1. anatase TiO2 co-doped with 1 Ba substituting for Ti and 2 interstitial H per 16 formula units, minimum-energy configuration among those examined, no residual stress, sp. gr. C2, anatase parent-cell axes (a ≤ b), monodomain at constant strain and 0 K: PBEsol (remark: the same calculation in r2SCAN+rVV10 missed its lab check) minimum principal static relative permittivity 29.9, middle principal value of the diagonalised static permittivity tensor 43.9, static relative permittivity ε_r (maximum principal value) 45.9
2. wurtzite GaN doped with 8.33% B on the cation sites, (0001) film, -1% epitaxial strain, one Ga44B4N48 SQS supercell: r2SCAN+rVV10 density (ρ) 6.170 g/cm^3, effective polar phonon frequency (⊥ c) 586 cm-1, effective polar phonon frequency along c 545 cm-1
3. formation of the CO⁺/AlH3⁻ ion pair in electron collisions with free AlH3(CO) molecules: CCSD(T)//ωB97X-D3(BJ) (remark: not checked against measurements) thermodynamic threshold (T = 0 K) 14.02 eV
4. Rh(CH2CHCH2) on Si-terminated RhSi(011) in the MnP structure, indexed with b < a < c: r2SCAN+rVV10//rev-vdW-DF2 (remark: the same calculation in rev-vdW-DF2 missed its lab check) formation energy relative to Rh(s), CH4(g) and H2(g) 2.29 eV
5. amorphous In-Ga-Zn oxide (In:Ga:Zn = 1:2:1), O atom (bonded to 3 Ga; 3.51 Å from the defect) at interstitial H (charge -1; as a hydroxyl; nearest metals Zn at 2.3 Å, Ga at 2.4 Å, Zn at 2.9 Å, In at 2.9 Å and Ga at 3.0 Å): HSE06 on r2SCAN geometries (remark: such values missed their lab check; a learned potential made the glass; metals trap two of the electrons, and in HSE06 such forms are almost never as stable as charge +1; includes a lasting rearrangement of the glass) C_Q(¹⁷O) 6.66 MHz
6. monoclinic HfO2 in #14, carbon replacing oxygen, O site in a shell of 4 Hf, mean radius 2.20 Å, charge states 0 and -1 with net moments of 0 μB and 1 μB respectively: r2SCAN (remark: one charge is never the lowest (negative U); the spin is unsure; this method missed its lab check) (0/-) defect level above the top of the valence band 1.91 eV, (0/-) defect level below the bottom of the conduction band 2.68 eV
7. Si0.5Ge0.5(100), with OH on each dimer's Si and H on its Ge, on alternate sides of the row, after replacing 2.4 OH per nm² by Cl, reaction OH(surface) + 1/2 Cl2(g) → Cl(surface) + 1/2 O2(g) + 1/2 H2(g), periodic surface cell, 1.23 nm² in area: HSE06//r2SCAN+rVV10 (remark: r2SCAN+rVV10 missed its lab check on metals; one random arrangement of the alloy) average reaction energy from zero to this coverage 1.40 eV
8. interstitial O in amorphous In-Ga-Zn oxide (In:Ga:Zn = 3:2:1), at a site where it rests at charge 0 as a peroxide ion, with O bonded to Ga at 1.86 Å, In at 2.18 Å, and O bonded to Ga at 2.16 Å, In at 2.17 Å, Fermi level at the conduction band minimum, against ½O2: DD-PBE0 (remark: a learned potential made the glass; not checked against measurements, and a related check on crystals missed; a single hole may be bound too weakly; one site in one model; includes a lasting rearrangement of the glass) E_f (q = -1) 0.04 eV
9. Mn at the Σ27 (115)[1-10] symmetric tilt grain boundary in fcc Cu, Cu-site substitution, solute areal density 3.01 nm⁻²: PBEsol + Landauer transport (remark: the same calculation in r2SCAN missed its lab check on pure metals' clean boundaries; may depend on the cell's size; what a magnetic solute adds depends strongly on the functional; may not be converged; the boundary changed form in its last relaxation) increase in resistance-area product over the clean boundary 0.101 fΩ m², specific resistance (resistance × area) 0.223 fΩ m², mean electron reflection probability 20.2 %, area-normalised Landauer conductance, G/A 0.9043 ×10¹⁵ S/m²
10. CH3NH* on Mo(111): optB88-vdW//rev-vdW-DF2 (remark: the same calculation in rev-vdW-DF2 missed its lab check) ΔE_form with CH4, NH3 and H2 gases as the energy reference -0.38 eV
11. MgO (magnesium oxide) in #225, O recoil, 6-fold coordinated by Mg, 184 atoms in the cell, 0 K, knock-on direction ≈3° from [111] and 53° from an outward bond vector, Mg atom 3.6 Å ahead and 0.2 Å off that line, one run with recoil energy 67.5 eV: r2SCAN molecular dynamics PE at 313.99 fs, referenced to the perfect lattice 21.45 eV
12. free-standing wurtzite (P6_3mc) AlN(11-20) slab with 10 cation layers, HF adsorbed on both faces, 3 per 27 Å² on each: one-shot HSE06 on r2SCAN+rVV10 orbitals and geometries (remark: this method missed its lab check; sensitive to the arrangement of H; the k-mesh can miss a band edge) ionization energy from the bulk VBM averaged over both surfaces 7.70 eV
13. gas-phase reaction Zr(NiPr2)4 → Zr(NHiPr)(NiPr2)3 + propene: transition-state theory on PBE0-D3(BJ) (remark: not checked against measurements) log10 of the high-pressure-limit rate constant in s⁻¹ at 200 °C -16.1, log10 of the high-pressure-limit rate constant in s⁻¹ at 300 °C -11.0, log10 of the high-pressure-limit rate constant in s⁻¹ at 400 °C -7.4
14. amorphous In-Ga-Zn-O (In:Ga:Zn = 10:1:1), O atom (bonded to 2 In, 1 Ga and 1 Zn at 1.91 to 2.30 Å), sample 3, generated by quenching, no defect introduced: HSE06 on r2SCAN geometries (remark: such values missed their lab check; a learned potential made the glass) C_Q(¹⁷O) 3.97 MHz
15. V_O in amorphous Ga-Zn-O (Ga:Zn = 2:1 at. ratio), 168-atom cell, configuration 3: HSE06 + transition-state theory with r2SCAN prefactors (remark: a learned potential made the glass; not checked against measurements) log₁₀(D / cm² s⁻¹) at 100 °C for E_F = E_CBM, including trapping at q = 0 -27.1, log₁₀(D / cm² s⁻¹) at 200 °C for E_F = E_CBM, including trapping at q = 0 -21.4, log₁₀(D / cm² s⁻¹) at 300 °C for E_F = E_CBM, including trapping at q = 0 -17.6, log₁₀(D / cm² s⁻¹) at 400 °C for E_F = E_CBM, including trapping at q = 0 -15.1
16. the reaction Pt(Cp)* → Pt(cyclo[CCHCHCHCH])* + H* on Si-terminated PtSi(011) (axes b < a < c): harmonic transition-state theory on optB88-vdW//rev-vdW-DF2 (remark: the same calculation in rev-vdW-DF2 missed its lab check on barriers; the barrier may be too low, as DFT didn't follow the whole path) log10 k_f(200 °C) in s⁻¹ 5.5, log10 k_f(300 °C) in s⁻¹ 7.0, log10 k_f(400 °C) in s⁻¹ 8.0, log₁₀(k_−1/s⁻¹), reverse step, per site with θ = 1 for each reacting adsorbate, T = 300 °C 3.7
17. A15 Nb3Ga, cell and coordinates from the r²SCAN meta-GGA: LAK (remark: the lattice has imaginary phonons at 295 K in one or more functionals) ρ₀λ product (constant mean free path approximation) 7.61 ×10⁻¹⁶ Ω m²
18. InGaZnO4 in P2/m, vanadium (V, which isn't a vacancy) on Ga's site, with its cations ordered, net spin 1 μB at charge +1 and 2 μB at charge 0: HISS (remark: such values missed their lab check) lattice relaxation energy in charge state +1, starting from the relaxed structure of charge state 0 1.37 eV, dimensionless Huang–Rhys coupling constant S for the defect relaxing in charge state +1 from its charge 0 geometry 34, effective vibrational energy ħΩ of the charge +1 state along the +1/0 configuration coordinate 36 meV, lattice relaxation energy in charge state 0, starting from the relaxed structure of charge state +1 1.42 eV, dimensionless Huang–Rhys coupling constant S for the defect relaxing in charge state 0 from its charge +1 geometry 39, effective vibrational energy ħΩ of the charge 0 state along the +1/0 configuration coordinate 33 meV
19. CH3CH2CH2CH2* dissociation to CH3CH2CHCH2* + H* at the (10-11) surface of ruthenium: rev-vdW-DF2 (remark: not checked against measurements) reaction energy relative to isolated adsorbed species, without coadsorbate interactions -0.49 eV
20. the reaction C2H4* → 2 CH2* on Rh(211): optB88-vdW//rev-vdW-DF2 (remark: the same calculation in rev-vdW-DF2 missed its lab check) activation energy from the adsorbed reactant 1.12 eV, E_TS relative to the gas-phase reactant -0.44 eV
21. gas-phase ion-pair process e⁻ + SiCl2(NH2) → SiCl2⁺ + NH2⁻ + e⁻: ωB97M-V//ωB97X-D3(BJ) (remark: not checked against measurements) thermodynamic threshold (T = 0 K) 11.57 eV
22. gas-phase dissociation TeMe → Te + CH3: ωB97M-V//ωB97X-D3(BJ) (remark: not checked against measurements) bond dissociation energy D_0 2.27 eV
23. amorphous In-Ga-Zn-O (In:Ga:Zn = 1:4:1), O atom (of those within 4 Å) whose 1s level changes most at an O vacancy holding one H (charge -1; with two electrons trapped on metals): r2SCAN (remark: such values missed their lab check; a learned potential made the glass; some sites may ionize in a larger cell; some sites include a lasting rearrangement of the glass; most sites are probably less stable than at charge +1) mean magnitude of the ¹⁷O quadrupolar coupling constant C_Q over 6 sites 5.05 MHz, smallest magnitude of C_Q = e²qQ/h for ¹⁷O among 6 sites 2.75 MHz, unsigned ¹⁷O QCC (C_Q), max. over 6 sites 6.81 MHz, ¹⁷O NQCC (C_Q) magnitude scatter (1σ, N = 6 sites) 1.43 MHz
24. CHCHCHC* on N/Ti-terminated TiN(100): rev-vdW-DF2 shortest interfacial C–N bond, adsorbate C to surface N 1.40 Å, shortest interfacial C–Ti bond, adsorbate C to surface Ti 2.08 Å, length of the longest C-C bond within the adsorbed species 1.44 Å, longest C–H bond in the adsorbed species 1.10 Å
25. aqueous [Zn(C6H4O2)(OH)(H2O)]⁻, tetrahedral, singlet, ligand bound by 2 phenolic O; ligand, in any protonation state: catecholate: ωB97M-V/SMD//B3LYP-D4 with 12 explicit outer waters combined IAO charge of all outer-sphere H2O molecules -0.39 e
26. gas-phase dissociation 1,3,5-C6H3F3 → C6H2F3 (SMILES Fc1[c]c(F)cc(F)c1) + H, parent molecule: 1,3,5-trifluorobenzene: B2GP-PLYP-D3(BJ)//ωB97X-D3(BJ) (remark: not checked against measurements) bond dissociation energy D_0 5.05 eV
27. [Cu(C3H4N2)2]⁺ dissolved in water, linear, singlet, ligand bound by 2 ring N, protonated at ring N ×2; ligand, in any protonation state: imidazole: ωB97M-V/SMD//B3LYP-D4 with 12 explicit outer waters combined IAO charge of all outer-sphere H2O molecules 0.14 e
28. amorphous In2O3, 72 In atoms, defect-free, quenched sample 4: r2SCAN (remark: such values missed their lab check, which had only other elements; a learned potential made the glass) overall mean magnitude of the ¹¹⁵In NMR quadrupolar coupling C_Q 190 MHz, ⟨abs(C_Q)⟩ of ¹¹⁵In over the 30 sites with 5 In–O bonds each 202 MHz, ⟨abs(C_Q)⟩ of ¹¹⁵In over the 40 sites with 6 In–O bonds each 185 MHz
29. Al8Mo3 in C2/m, randomly placed Al vacancies, 6.1 per 100 lattice sites, or 8% of the Al sites: PBEsol typical nearest-neighbour Mo–Mo separation 3.14 Å, typical shortest Mo–Al distance for each Mo atom 2.56 Å, typical nearest-neighbour Al–Al separation 2.64 Å
30. reaction Ti(N(CH3)2)2Cl* → Ti(N(CH3)2)2* + Cl* on Al-terminated Al3Ti(110): optB88-vdW//rev-vdW-DF2 (remark: the same calculation in rev-vdW-DF2 missed its lab check) activation energy from the adsorbed reactant 0.48 eV
31. dissociative electron attachment to gas-phase PtS producing Pt⁻ and S: PBE0-D3(BJ)//ωB97X-D3(BJ) (remark: not checked against measurements; includes a large, rough spin-orbit shift) thermodynamic threshold (T = 0 K) 2.12 eV
32. beta-Si3N4, oxygen replacing nitrogen complexed with silicon on the nitrogen site, ground-state configuration in each charge state: DD-r2SCAN (remark: the supercell may bias an open shell's anisotropy; not checked against measurements) lowest principal value of the elastic dipole tensor for q = -1, E_F = E_VBM (positive = expansive) 11.7 eV, middle of the three eigenvalues of the elastic dipole P, charge state q = -1, Fermi level pinned at the VBM, P > 0 for expansion 25.2 eV, largest eigenvalue of the defect force-dipole tensor at charge -1, with the Fermi level at the valence band edge (positive when the defect expands the lattice) 48.9 eV